First-principles data

| Formula | Symmetry | Functional | Formation energy per atom [eV atom⁻¹] |
|---|---|---|---|
| Mg3SeTe2 | P3m1 | PET-OMAD-S (machine-learned potential) | -0.94 |